| Compound | Case | Theory | Remark | Result |
|---|---|---|---|---|
| OH-covered β-Ga2O3(010) (terminal hydroxyl density 5.8 nm⁻², bridging hydroxyl density 5.8 nm⁻²) | Mg atom (in C5H5Mg; bonded to 5 C, and to 3 O of the surface) of the adsorbed product of the step O-H* + MgCp2 → O-Mg(C5H5)* + CpH, coverage 0.73 per nm² | r2SCAN on r2SCAN+rVV10 geometries | the product may have lower forms | Mg Bader charge (ground state) 1.68 e; QTAIM charge of Mg in the presence of the core hole, including the hole's charge 2.25 e; gain in QTAIM electron population of the adsorbate due to the core hole (exaggerates the charge transfer) 0.22 |
| the reaction HCOOH* → HCO* + OH* on Ir(111) precovered with 1.9 hfac per nm² | 1.61 nm² cell, hfac: hexafluoroacetylacetonate | r2SCAN+rVV10//rev-vdW-DF2 | the same calculation in rev-vdW-DF2 missed its lab check on clean surfaces' barriers; any barrier to entering the layer is left out | TS energy vs. gas-phase reactant -0.67 eV |